Calculated properties

We ran PBEsol on BaGeN2 [I-42d] and found that its strong-absorption onset (α = 10 μm⁻¹) is 3.224 eV, its power reflection coefficient at 589 nm is 22.50 %, its n at 589 nm is 2.805, its Im(ñ) at 589 nm is 0.000, its n at 193 nm is 2.276 and its Im(ñ) at 193 nm is 1.518.
We ran M06-SX on Sn4Se3S [Cm, monoclinic] and found that its strong-absorption onset (α = 10 μm⁻¹) is 1.646 eV, its power reflection coefficient at 589 nm is 53.66 %, its n at 589 nm is 5.689, its Im(ñ) at 589 nm is 2.090, its n at 193 nm is 1.038 and its Im(ñ) at 193 nm is 2.292.
When Ir3RhP8 [P1] is calculated with PBEsol, the strong-absorption onset (α = 10 μm⁻¹) is 1.646 eV, the power reflection coefficient at 589 nm is 44.38 %, the n at 589 nm is 4.794, the Im(ñ) at 589 nm is 0.952, the n at 193 nm is 1.950 and the Im(ñ) at 193 nm is 2.547.
We ran HLE16 on Bi2Sb2SeTe5 [P2/m, monoclinic] and found that its strong-absorption onset (α = 10 μm⁻¹) is 1.289 eV, its power reflection coefficient at 589 nm is 61.50 %, its n at 589 nm is 5.845, its n at 193 nm is 0.980 and its Im(ñ) at 193 nm is 0.753.